First-principles data

Crystal & Symmetry & Method & Volume [Å³/atom] \\
\hline
K$_6$SrSi$_4$O$_{12}$ & C2/m & r²SCAN & 16 \\